First-principles data

crystal; symmetry; theory; Y 4d partial density of states at the Fermi level per eV per Y atom; Co 3d partial density of states at the Fermi level per eV per Co atom; Ga 4s partial density of states at the Fermi level per eV per Ga atom; Ga 4p partial density of states at the Fermi level per eV per Ga atom
intermetallic Y₅Co₅Ga; Cmcm; DFT-r2SCAN; 0.53; 0.49; 0.017; 0.48